Calculated properties

Task: estimate the MS2 result for Ga2SnTe [I-42d] (-1.5% uniaxial deformation along [100]).
Answer: calculated bandgap energy 0.16 eV